Calculated properties

## Co3Sn2S2 [R-3m], transition: Curie
r²SCAN linear response, Monte Carlo results
linear-response Curie temperature T_C: 102 K
experimental value: Curie temperature = 175 K (shandite)